Computed values

Calculations on an In atom (bonded to 5 O; 3.74 Å from the defect) at an O vacancy holding two H (charge +2; as one H on metal and a hydroxyl; the missing O was bonded to 2 Ga and 1 Zn; nearest metals Ga at 1.7 Å, Ga at 1.9 Å, In at 4.0 Å, Ga at 4.0 Å and Zn at 4.2 Å) in amorphous InGaZnO<sub>4</sub> with a low mass density of 5.24 g cm⁻³ with HSE06 on r²SCAN geometries (remark: such values missed their lab check, which had only other elements; a learned potential made the glass) yield a quadrupole coupling C_Q of ¹¹⁵In of 149 MHz.